{"formula": "Ta5Nb4Pt", "sg": "P4/mmm", "case": "(101) surface, 9.6 Å film", "xc": "DFT (PBEsol)", "surface energy γ [J/m^2]": 2.82}